Calculated properties

| Compound | System | Functional | Remark | Energy change on moving the solute from its most stable bulk Mo site to the most stable segregation site (negative if bound) [eV] |
|---|---|---|---|---|
| Zn at the Σ9 (221)[1-10] symmetric tilt boundary in body-centred cubic Mo | with 1.12 solute atoms per square nanometre | DFT-PBEsol | the same calculation in r2SCAN missed its lab check | -0.87 |